{"formula": "monoclinic Ag₂Te", "case": "V_Ag⁰ center (10-fold site), 24 atoms per supercell", "xc": "r2SCAN meta-GGA", "remark": "doubtful", "mean density of states in a window of roughly ±0.4 eV centred on EF [states/eV per atom]": 0.205}
{"formula": "CoAu", "sg": "P4/mmm", "xc": "DFT (PBEsol)", "mean density of states in a window of roughly ±0.4 eV centred on EF [states/eV per atom]": 1.294, "electron spin polarization in an energy window around EF [%]": -77.54, "largest atomic spin magnetic moment [μB]": 1.708, "enthalpy of mixing ΔH_mix with respect to pure Fm3̄m gold and Fm3̄m cobalt [meV per atom]": 249.7}
{"formula": "rhombohedral GeSb₂Te₄", "sg": "R3̄m", "case": "Ge_Te⁰ center (next to 3 Sb and 3 Te), 28 atoms per supercell", "xc": "SCAN", "mean density of states in a window of roughly ±0.4 eV centred on EF [states/eV per atom]": 0.405}
{"formula": "RhPtCo3Al10", "sg": "Pm", "case": "neutral Pt-on-Co antisite (next to 8 Al, 1 Co and 1 Rh), 30-atom cell", "xc": "DFT (PBEsol)", "mean density of states in a window of roughly ±0.4 eV centred on EF [states/eV per atom]": 0.410}
{"formula": "TiMoSe2Te2", "sg": "P3m1", "case": "Br substituting for Te (next to 3 Ti), 1 in 8", "xc": "rev-vdW-DF2", "mean density of states in a window of roughly ±0.4 eV centred on EF [states/eV per atom]": 0.462}
{"formula": "MgAlB4", "sg": "Immm", "case": "neutral Mg vacancy, 24-atom cell", "xc": "DFT-LDA", "mean density of states in a window of roughly ±0.4 eV centred on EF [states/eV per atom]": 0.201}
{"formula": "HfZr3N4", "sg": "Pmmm", "xc": "r2SCAN meta-GGA", "mean density of states in a window of roughly ±0.4 eV centred on EF [states/eV per atom]": 0.306}
{"formula": "monoclinic PtSSe", "sg": "C2/m", "case": "Sb_S center, 1 out of 12", "xc": "DFT (PBE)", "mean density of states in a window of roughly ±0.4 eV centred on EF [states/eV per atom]": 0.205}
{"formula": "PdAu3", "sg": "I4/mmm", "case": "neutral Au vacancy (site 1 of 2), 32-atom cell", "xc": "r2SCAN meta-GGA", "mean density of states in a window of roughly ±0.4 eV centred on EF [states/eV per atom]": 0.311}
{"formula": "tetragonal Si₅C", "sg": "I4̄m2", "xc": "LAK", "mean density of states in a window of roughly ±0.4 eV centred on EF [states/eV per atom]": 0.025}
{"formula": "orthorhombic CoIrSi₂", "sg": "Pmn2₁", "xc": "rSCAN", "mean density of states in a window of roughly ±0.4 eV centred on EF [states/eV per atom]": 0.366}
{"formula": "orthorhombic WVS₄", "sg": "Pmmn", "xc": "optB88-vdW", "mean density of states in a window of roughly ±0.4 eV centred on EF [states/eV per atom]": 0.453}
{"formula": "cubic YB₆", "sg": "Pm3̄m", "case": "C_B center, 4.17% C doping", "xc": "r2SCAN meta-GGA", "mean density of states in a window of roughly ±0.4 eV centred on EF [states/eV per atom]": 0.123}
{"formula": "Ir2CoAl", "sg": "P-3m1", "case": "Fe substituting for Co, 1 in 8", "xc": "DFT (PBE)", "mean density of states in a window of roughly ±0.4 eV centred on EF [states/eV per atom]": 0.833, "electron spin polarization in an energy window around EF [%]": 2.11, "total spin magnetic moment of the cell [μB]": 1.05, "largest atomic spin magnetic moment [μB]": 2.839}
{"formula": "NiCuAl2", "sg": "P4/mmm", "case": "Ga substituting for Al, 25% Ga", "xc": "rSCAN", "mean density of states in a window of roughly ±0.4 eV centred on EF [states/eV per atom]": 0.226}
{"formula": "rhombohedral ordered Ge₀.₁₂₅Si₀.₈₇₅", "sg": "R3", "case": "Ge_Si⁰ center (site 2 of 3), 32 atoms per supercell", "xc": "DFT-LDA", "mean density of states in a window of roughly ±0.4 eV centred on EF [states/eV per atom]": 0.129}
{"formula": "A15 Nb₃Ge", "sg": "Pm3̄n", "case": "V_Nb⁰ center, 32 atoms per supercell", "xc": "DFT (PBEsol)", "remark": "doubtful", "mean density of states in a window of roughly ±0.4 eV centred on EF [states/eV per atom]": 0.947}
{"formula": "NbMoAl10", "sg": "R-3", "xc": "rev-vdW-DF2", "mean density of states in a window of roughly ±0.4 eV centred on EF [states/eV per atom]": 0.232}
{"formula": "rhombohedral Zr₅C₂N₃", "sg": "R3̄m", "case": "P_C center, 25% P doping", "xc": "r2SCAN meta-GGA", "mean density of states in a window of roughly ±0.4 eV centred on EF [states/eV per atom]": 0.279}
{"formula": "L21 Ni₂MnSb", "xc": "DFT-LDA", "mean density of states in a window of roughly ±0.4 eV centred on EF [states/eV per atom]": 0.630, "electron spin polarization in an energy window around EF [%]": -12.73, "largest atomic spin magnetic moment [μB]": 3.449}
{"formula": "TaNbS8", "sg": "P422", "xc": "DFT-LDA", "remark": "doubtful", "mean density of states in a window of roughly ±0.4 eV centred on EF [states/eV per atom]": 0.248}
{"formula": "orthorhombic WIr₃O₈", "sg": "Immm", "case": "Nᵢ⁰ center, 24 atoms per supercell", "xc": "TPSS", "mean density of states in a window of roughly ±0.4 eV centred on EF [states/eV per atom]": 0.368}
{"formula": "cubic Fe₄N", "sg": "Pm3̄m", "experimental value": "ordered moment = 3 μB (for Fe, corner site, approximate)", "xc": "DFT (PBEsol)", "mean density of states in a window of roughly ±0.4 eV centred on EF [states/eV per atom]": 1.118, "largest atomic spin magnetic moment [μB]": 2.945}
{"formula": "SnGeS2Te2", "case": "sheet", "xc": "rev-vdW-DF2", "mean density of states in a window of roughly ±0.4 eV centred on EF [states/eV per atom]": 0.470}
{"formula": "hexagonal Hf₄Zr₃Al", "sg": "P6̄m2", "xc": "DFT (PBEsol)", "mean density of states in a window of roughly ±0.4 eV centred on EF [states/eV per atom]": 0.906, "formation energy referenced to the P6̄m2 phases of HfZr and HfAl [meV per atom]": -33.77}
{"formula": "Ag9In2Sn", "sg": "P2/m", "xc": "DFT (PBE)", "mean density of states in a window of roughly ±0.4 eV centred on EF [states/eV per atom]": 0.284}
{"formula": "cubic ordered Hf₀.₇₅Ti₀.₂₅N", "sg": "Pm3̄m", "case": "C_N center (next to 4 Hf and 2 Ti), 1 out of 16", "xc": "optB88-vdW", "mean density of states in a window of roughly ±0.4 eV centred on EF [states/eV per atom]": 0.371}
{"formula": "cubic In₃GaBr₃", "sg": "Pm3̄m", "case": "Sn_Ga center, 1 out of 4", "xc": "DFT-LDA", "remark": "doubtful", "mean density of states in a window of roughly ±0.4 eV centred on EF [states/eV per atom]": 0.261}
{"formula": "monoclinic ordered NbMoSe₂.₅S₀.₅", "sg": "Pm", "xc": "LAK", "mean density of states in a window of roughly ±0.4 eV centred on EF [states/eV per atom]": 0.355}
{"formula": "orthorhombic NbWCN", "sg": "Pmm2", "case": "Zr_W center, ε_biaxial = -4.5%, strain plane (010) in the ordered-cell basis, doping level 1/8", "xc": "r2SCAN meta-GGA", "mean density of states in a window of roughly ±0.4 eV centred on EF [states/eV per atom]": 0.181}
{"formula": "ZrMoS4", "sg": "P-6m2", "xc": "vdW-DF-C09", "mean density of states in a window of roughly ±0.4 eV centred on EF [states/eV per atom]": 0.193}
{"formula": "hexagonal TaSi₂", "xc": "WC", "mean density of states in a window of roughly ±0.4 eV centred on EF [states/eV per atom]": 0.300}